First-principles data

Task: estimate the r2SCAN result for Au2 Ni3 Sn2 (R-3m).
Answer: density of states within about 0.2 eV of the Fermi level 0.444 states/eV per atom

Q: What does PBEsol give for Au4 La3 Sn2 (C2/m)?
A: The density of states within about 0.2 eV of the Fermi level is 0.387 states/eV per atom, the shear modulus (Hill average) is 35.72 GPa, the Young's modulus (Hill average) is 93.96 GPa, the Poisson's ratio (Hill average) is 0.315, the longitudinal speed of sound in a polycrystal is 3.488 km/s and the transverse speed of sound in a polycrystal is 1.812 km/s.

Q: What does r2SCAN give for the (0001) surface of D019 Co3Pt (P63/mmc) (6.1 Å film) (remark: doubtful)?
A: The density of states within about 0.2 eV of the Fermi level is 0.507 states/eV per atom and the spin polarisation near the Fermi level is -65.95 %.

Task: estimate the r²SCAN+D3(BJ)-ATM+SOC result for the (110) facet of In2 N1 Zr4 (I41/amd) (7.8-Å-thick slab).
Answer: density of states within about 0.2 eV of the Fermi level 0.883 states/eV per atom

Task: estimate the HSE06 result for the (001) facet of Pd1 Sc1 Si1 (Pnma) (14.9-Å-thick slab).
Answer: density of states within about 0.2 eV of the Fermi level 0.527 states/eV per atom

Q: What does MS-PBEl give for the (110) facet of Ag3 Au1 Mg1 (Cmcm) (7.9-Å-thick slab)?
A: The density of states within about 0.2 eV of the Fermi level is 0.294 states/eV per atom.

Task: estimate the HSE06 result for the (10-10) facet of Co1 Mo2 Ni2 Si4 (P-3m1) (13.0-Å-thick slab).
Answer: density of states within about 0.2 eV of the Fermi level 0.430 states/eV per atom

Task: estimate the PBEsol result for the (100) facet of Er1 F1 S1 (P4/nmm) (5.6-Å-thick slab) (remark: not the ground state).
Answer: density of states within about 0.2 eV of the Fermi level 1.493 states/eV per atom, spin polarisation near the Fermi level -89.11 % and largest spin moment on one atom 2.763 μB

Task: estimate the PBEsol result for a (100)-cut slab of Cu1 Fe1 Pd2 (~8 Å slab cut parallel to the {110} planes of the tetragonal parent structure).
Answer: density of states within about 0.2 eV of the Fermi level 0.820 states/eV per atom, spin polarisation near the Fermi level -62.00 % and largest spin moment on one atom 3.306 μB

Task: estimate the PBEsol result for the (11-20) facet of C1 Zr2 (R-3m) (5.0-Å-thick slab).
Answer: density of states within about 0.2 eV of the Fermi level 1.020 states/eV per atom

Task: estimate the r2SCAN result for the (010) surface of Mn6Co5Ge (Cmmm) (6.0 Å film).
Answer: density of states within about 0.2 eV of the Fermi level 0.621 states/eV per atom, spin polarisation near the Fermi level -38.22 % and largest spin moment on one atom 3.801 μB

Task: estimate the LDA result for Ag1 Au1 S2 (C2/m).
Answer: density of states within about 0.2 eV of the Fermi level 0.110 states/eV per atom

Q: What does HSE06 give for the (11-20) facet of Co1 Fe1 Mn1 Ni1 (P3m1) (6.1-Å-thick slab)?
A: The density of states within about 0.2 eV of the Fermi level is 0.274 states/eV per atom, the spin polarisation near the Fermi level is -10.04 % and the largest spin moment on one atom is 4.226 μB.

Q: What does r²SCAN+rVV10 give for the (001) facet of Mn1 Pt6 Ti5 (Immm) (11.8-Å-thick slab) (remark: doubtful)?
A: The density of states within about 0.2 eV of the Fermi level is 0.812 states/eV per atom, the spin polarisation near the Fermi level is -3.69 % and the largest spin moment on one atom is 4.042 μB.

Task: estimate the r2SCAN result for the (11-20) facet of Ni1 Ru1 (P3m1) (6.6-Å-thick slab).
Answer: density of states within about 0.2 eV of the Fermi level 1.639 states/eV per atom

Task: estimate the r²SCAN+SOC result for the (110) facet of N5 Ti2 V2 Zr1 (I4/mmm) (8.5-Å-thick slab).
Answer: density of states within about 0.2 eV of the Fermi level 0.535 states/eV per atom